{"compound": "Be5CO5", "space_group": "Imm2, #44", "method": "r2SCAN", "electronic permittivity by r2SCAN": 3.40}
{"compound": "Sr3PbS4", "space_group": "I4/mmm, #139", "method": "r2SCAN", "electronic permittivity by r2SCAN": 6.02}
{"compound": "Ga3Mo4Se10S", "space_group": "P3, #143", "method": "r2SCAN", "electronic permittivity by r2SCAN": 10.17}
{"compound": "Na2ZnSiSe4", "space_group": "I-42m, #121", "method": "r2SCAN", "electronic permittivity by r2SCAN": 5.43}